Calculated properties

- PbSi5C6 (Pmm2): GLLB-SC theoretical smallest direct gap 1.629 eV
- SrCu2O2 (I41/amd), -2% uniaxial strain along [001]: B1WC theoretical smallest direct gap 3.141 eV [expt.: unstrained SrCu2O2 (tetragonal, I41/amd): optical gap 3.3 eV (direct, approximate)]